First-principles data

Compound  System  Functional  Remark  Result
oxygen vacancy near the a-HfO2/a-InGaZn4O7 interface  6.7 Å into the amorphous InGaZn4O7 from interface 1, at a site bonded to 2 Ga + 1 Zn  HSE06  one site in one model  net spin moment of the cell at charge +1 1 μ_B; d_min(Ga–Ga) across the vacancy, q = +1 2.81 Å; largest atomic Hirshfeld spin population, on Ga, charge state +1 0.28 μ_B
Mg on Ga's site with added H near the interface of amorphous Al2O3 on amorphous InGaZnO4  2.3 Å into the amorphous InGaZnO4 from interface 1  HSE06  one site in one model  net spin moment of the cell at charge 0 0.00 μ_B
W-substitutional Se in freestanding ML 2H-WSe2  -  HSE06  such sites, shapes and spins missed their lab check  N_↑ − N_↓ (q = +1) 1 μ_B; N_↑ − N_↓ (q = -1) 1 μ_B; N_↑ − N_↓ (q = -2) 0.0 μ_B
Hf on In's site with added H near the interface of amorphous HfO2 on amorphous In3GaZn2O8  3.1 Å into the amorphous In3GaZn2O8 from interface 1  HSE06  one site in one model  net spin moment of the cell at charge +2 0.00 μ_B